rock-salt YS (Fm-3m), (001) surface, 10.9 Å film by DFT (PBEsol) => electronic DOS in a window of about ±0.2 eV centered on the Fermi energy 0.488 states/eV per atom